First-principles data

AlGaSb2O8 [P2], -0.5% biaxial strain in the (001) plane
functional: DD-r2SCANH
calculated smallest direct gap: 5.001 eV

Pb4 Sr1 Y1 [I-4m2, #119]
functional: HISS
density of states within about 0.2 eV of the Fermi level: 0.502 states/eV per atom